Calculated properties

ZrPN3 [C2/c]
functional: r²SCAN
one-dimensional rms displacement of Zr atoms at 298 K: 0.063 angstrom
one-dimensional rms displacement of P atoms at 298 K: 0.052 angstrom
one-dimensional rms displacement of N atoms at 298 K: 0.066 angstrom